DFT results

AlCu5, (10-10)-oriented slab, thickness ≈ 8 Å, indexed as {11-20} in the underlying hexagonal cell, Co substituted for the outermost Cu
functional: PBEsol+DMFT
largest screened d-shell local moment in the paramagnetic phase: 1.332 μB
largest equal-time local magnetic moment of any d shell: 1.711 μB
effective mass enhancement: 4.345

Zr3HfTi2GeSi2 (Amm2)
functional: PBEsol+DMFT
largest screened d-shell local moment in the paramagnetic phase: 0.141 μB
largest equal-time local magnetic moment of any d shell: 1.631 μB
effective mass enhancement: 1.077

Sc2Pt9Ni (P4/mmm)
functional: PBEsol+DMFT
largest screened d-shell local moment in the paramagnetic phase: 0.446 μB
largest equal-time local magnetic moment of any d shell: 1.044 μB

Mo2V2S3Te5 (P3m1)
functional: PBEsol+DMFT
largest screened d-shell local moment in the paramagnetic phase: 0.822 μB
largest equal-time local magnetic moment of any d shell: 2.042 μB

AlPtMn(11-20) surface (P6_3/mmc), film thickness 4.3 Å
functional: PBEsol+DMFT
largest screened d-shell local moment in the paramagnetic phase: 3.741 μB
largest equal-time local magnetic moment of any d shell: 3.853 μB

IrNb (P4/mmm)
functional: PBEsol+DMFT
largest screened d-shell local moment in the paramagnetic phase: 0.118 μB
largest equal-time local magnetic moment of any d shell: 1.713 μB

Mg2Ni3As (P63/mmc), Ag substituting for Mg, 1 in 12
functional: PBEsol+DMFT
largest screened d-shell local moment in the paramagnetic phase: 0.092 μB
largest equal-time local magnetic moment of any d shell: 0.960 μB

CuV12Ge3 (Pmmm)
functional: PBEsol+DMFT
largest screened d-shell local moment in the paramagnetic phase: 0.507 μB
largest equal-time local magnetic moment of any d shell: 1.940 μB

Cu4PdMn (F-43m), Mg_Mn center, 1 in every 4 substituted
functional: PBEsol+DMFT
largest screened d-shell local moment in the paramagnetic phase: 3.836 μB
largest equal-time local magnetic moment of any d shell: 3.921 μB

CoC6N6H8O2 (C2/m)
functional: PBEsol+DMFT
largest screened d-shell local moment in the paramagnetic phase: 2.809 μB
largest equal-time local magnetic moment of any d shell: 2.852 μB

VZr2C (P6_3/mmc)
functional: PBEsol+DMFT
largest screened d-shell local moment in the paramagnetic phase: 2.105 μB
largest equal-time local magnetic moment of any d shell: 2.756 μB

VMg2I6 (P-31m), 2D slab, 2-layer slab
functional: PBEsol+DMFT
largest screened d-shell local moment in the paramagnetic phase: 3.016 μB
largest equal-time local magnetic moment of any d shell: 3.103 μB